DFT results

formula  space group  case  method  remark  result
Ta2VB6  R-3m  Mo_V defect, 1 in 4  PET-OMat-S (machine-learned potential)  -  substitution energy 1.29 eV
Cu3Au-type PdAu3 (111) surface  -  4.7 Å film  vdW-DF2  doubtful: the reference from which the result counts may be unsound  surface energy 0.93 J/m²
Mg5ZnO6  Cmmm  neutral O vacancy (site 4 of 4), 24-atom cell  PBEsol  -  calculated widest gap near the Fermi level 1.525 eV; calculated gap between filled and empty levels 1.525 eV
Al3InGa2P3As3  Cm  S_P defect (site 1 of 2), 1 in 9  PBEsol  doubtful  substitution energy 0.25 eV
In3GaN3As (11-20) surface  P3m1  8.9 Å film  revPBE+D3(BJ)  doubtful  work function 4.14 eV
In3PAsSb  Imm2  -  PET-OMat-S (machine-learned potential)  -  volume 30.7 Å³ per atom
Li4NH  I41/a  (001) surface, 12.3 Å film  CHGNet 0.3.0 (machine-learned potential)  -  surface energy 0.54 J/m²
BaSrAl2As2  Pm  neutral Al vacancy (site 1 of 2), 24-atom cell, from the pure elements  PBEsol  doubtful  formation energy -0.24 eV